We ran DFT (r2SCAN) on a (331)-oriented surface of IrSbSn (F-43m) and found that its surface energy σ is 0.69 J m⁻².
We ran r2SCANh on La4O28Rb4ReSbTa6 (P1) and found that its mean atomic volume is 15.2 Å3/atom.